Computed values

* Ti2TaNbSi2Ge2 (Pmm2): PW91 (remark: doubtful: it includes the strain energy of another functional's geometry) E_mix (ref. TiNbSiGe and TiTaSiGe, both Pmmn) -0.335 meV per atom